Computed values

At the r2SCAN+rVV10 with HSE06 band edges level, the Sb_{S} defect in RbSbS2 in P-1 (2i Wyckoff site with reduced coordinates (0.29, 0.38, 0.62)) shows an emission FWHM at 300 K for hole capture in charge state -1 of 0.38 eV.